DFT results

With HSE06, we obtain for an arsenic dopant on an indium site in rhombohedral ZnInGaO4 (R3m, No. 160) (ordered model, charge q = 0) a distance from As to O (the 6th nearest O) of 2.56 Å and a stretching force constant between As and O (the 6th nearest O) of -1.0 eV/Å².

Calculations on the 24 Zn atoms in amorphous In-Ga-Zn oxide (In:Ga:Zn = 1:3:2) (defect-free, quenched sample 1) with LAK on r2SCAN geometries (remark: such values missed their lab check; a learned potential made the glass) yield a mean size of the quadrupole coupling C_Q of ⁶⁷Zn (over all) of 21.7 MHz, a mean size of the quadrupole coupling C_Q of ⁶⁷Zn (over the 19 bonded to 4 O) of 22.5 MHz and a mean size of the quadrupole coupling C_Q of ⁶⁷Zn (over the 5 bonded to 5 O) of 18.8 MHz.

With CCSD(T)//ωB97X-D3(BJ), we obtain for O⁻ formation from gaseous HSO2 by electron-induced ion-pair dissociation, leaving S(O)H⁺ (remark: not checked against measurements) a thermochemical threshold energy at 0 K of 12.25 eV.

With r2SCAN+rVV10 on rescaled rev-vdW-DF2 geometries, we obtain for Cl in place of one Si atom 5.4 Å below the Si-terminated C49-TiSi2(021) surface (axes a < c < b) (remark: the same calculation in rev-vdW-DF2 missed its lab check on pure metals; the real surface would probably be partly covered by its own adatoms) a substitution energy (Cl taken from gaseous HCl minus ½ H2, Si returned to solid Si) of 2.83 eV.

With ωB97X-D3(BJ), we obtain for the product complex of the gas-phase protolysis WH2Cp2 + N2H4 → WH2(NH2NH)Cp + CpH (S = 0) an entropy at 298 K and 1 bar relative to the separated reactants of -179.5 J/(mol K) and a total Hirshfeld charge on the first reactant's atoms of -0.05 e.

Calculations on Os on Si's site in β-Si3N4 (P63/m) (net spin 0 μB at charge 0 and 1 μB at charge -1) with r2SCAN (remark: such values missed their lab check) yield an emission width at 0 K (hole capture at charge -1) of 0.51 eV.

Calculations on a surface Hf atom (bonded to 6 O, and to O of the adsorbate; 1.6 Å below the adsorbate-free surface's top heavy atom) beside intact adsorbed O3 on hydroxylated monoclinic HfO2 (-111) facet with 2.3 terminal OH and 2.3 μ-OH groups per nm² (adsorption density 0.76 nm⁻²) with HSE06 ΔSCF on r2SCAN+rVV10 geometries (remark: its lab check passed, but had no case like this; its calibration, in a metal, may not carry over; less sure for a transition metal in a compound) yield a core-level Hf 4f7/2 binding energy (from the vacuum level of the adsorbate-free surface, calibrated to one measured line) of 21.78 eV.

Calculations on cubic Sc3SnC (Pm-3m, No. 221) (cell and coordinates from the r²SCAN meta-GGA) with HSE06 + Boltzmann transport with a constant relaxation time (remark: the same calculation in r2SCAN missed its lab check on Hall coefficients for a constant mean free path) yield an ordinary weak-field Hall coefficient at 295 K (negative if electron-like) of -4.03 ×10⁻¹⁰ m³/C.